Simulation summary

Ga4AlP3As2 (space group R3m, no. 160); HSE06; lattice constant a: 3.926 Å; lattice constant c: 48.09 Å; density: 4.257 g/cm³; mean distance to the nearest neighbour: 2.385 Å; shortest distance between two atoms: 2.364 Å
ScNiGa2 (space group Cmcm, no. 63); HISS; density of states within about 0.4 eV of the Fermi level: 0.293 states/eV per atom
YbPb3 (space group Pm-3m, no. 221); r2SCAN+SOC; density of states within about 0.2 eV of the Fermi level: 1.390 states/eV per atom
HfIrAl2(010) surface (space group Cmcm, no. 63), slab thickness = 9.6 Å; HSE06; theoretical band gap: 0.00 eV
Ta3Nb4Mn (space group P4/mmm, no. 123); SevenNet-0 (machine-learned potential); shear modulus (Hill average): 20.57 GPa; Young's modulus (Hill average): 59.63 GPa; elastic constant C11: 243.9 GPa; elastic constant C12: 190.3 GPa; elastic constant C13: 180.2 GPa; elastic constant C33: 203.1 GPa
Sn4AsTe2S (space group P2/m, no. 10), neutral Sn interstitial (Sn_{i}), cell size N_atoms = 32; PBEsol; density of states within about 0.4 eV of the Fermi level: 0.281 states/eV per atom
americium monoantimonide (space group R-3m, no. 166), Ga substitutional on Sb (GaSb), substitution level 1/14; r2SCAN; net spin moment of the cell: 0.000 μB; largest spin moment on one atom: 6.535 μB
TiNi4P2 (space group P4_2/mnm, no. 136); PBEsol+DMFT; largest lasting moment of a d shell in the paramagnet: 0.226 μB; largest instantaneous moment of a d shell: 1.632 μB
NbV2Ga2 (space group C2/m), neutral Nb vacancy, 30-atom cell; PBEsol; density of states within about 0.4 eV of the Fermi level: 0.793 states/eV per atom
scheelite-type BaWO4 (space group I41/a); MN15; theoretical widest gap near the Fermi level: 8.166 eV; theoretical gap between filled and empty levels: 8.166 eV
K4Ag2Au2SeS3 (space group Imm2); HSE06; hole mass (harmonic mean over directions): 0.304 m_e; energy of mixing from K2AgAuS2 and K2AgAuSe2 in the P-6m2 structure: 3.842 meV/atom
ZnSc2Se4 (space group Fd-3m); PET-MAD-S 1.6 (machine-learned potential); formation energy: -1.65 eV per atom
Y3Sn7 (space group Cmmm, no. 65); OFR2; density of states within about 0.4 eV of the Fermi level: 0.408 states/eV per atom
Co4PdNi(11-20) surface (space group P-6m2, no. 187), slab thickness = 5.1 Å; BEEF-vdW (remark: doubtful: it includes the strain energy of another functional's geometry); surface energy: 2.11 J/m²
scheelite-type yttrium vanadate, Li substitutional on vanadium (Li_{V}), substitution level 1/8; r2SCAN; substitution energy: 10.46 eV
HfTa2C2(010) surface (space group Immm, no. 71), slab thickness = 4.3 Å; HSE06; theoretical band gap: 0.00 eV
HfZrTi2Si8 (space group Pm, no. 6), neutral missing Si atom (VSi) (site 8 of 8), 24-atom cell, μ_i = μ_i(pure element); r2SCAN; formation energy: 1.46 eV
Cu6Zn (space group R-3), (11-20) surface, 10.1 Å film; PBEsol; work function: 4.52 eV
CuPt7Au (space group Imm2); BEEF-vdW (remark: doubtful: it includes the strain energy of another functional's geometry); formation energy: 0.01 eV per atom
BaRh2GeP, (100) film, roughly 8 angstroms thick; HISS; work function: 3.93 eV
SmRuGe(100) surface (space group P4/nmm, no. 129), slab thickness = 6.4 Å; PBEsol; surface energy: 1.37 J/m²
VMn3Te8 (space group R-3m, no. 166); HSE06; theoretical band gap: 0.00 eV
KScSe2, (11-20) film, ≈14-Å-thick layer with the outermost K substituted by Ag, indices in the ordered crystal's lattice basis; r2SCAN; electron affinity: 3.98 eV
Ta2NbMoSe8 (space group P-6m2, no. 187), neutral Mo-on-Ta antisite (MoTa), cell size N_atoms = 36; r2SCAN; density of states within about 0.4 eV of the Fermi level: 0.505 states/eV per atom